| formula | symmetry | system | method | remark | ⟨vF⟩ [10⁵ m/s] |
|---|---|---|---|---|---|
| Mn2CoPt | P4/mmm | - | DFT (PBEsol) | doubtful | 3.689 |
| TaW2Ag | Fm-3m | - | OFR2 | doubtful | 2.381 |
| ordered InP0.5Sb0.5 | P-4m2 | pressure: 1.5 GPa | r²SCAN+SOC | - | 10.28 |
| MoAu3 | R-3m | - | TM | - | 5.226 |